First-principles data

r2SCAN+rVV10 predicts that the H2O/amorphous HfO2 adsorption system with a bare substrate (coverage 0.84 per nm², reacted: split into OH (on Hf) and H (on O), 1 O-H bond opened) (remark: not checked against measurements; one small patch, and a learned potential made the glass; other products may be lower) has an adsorption energy with surface reaction, referenced to the gas-phase molecule (exothermic negative) of -1.89 eV.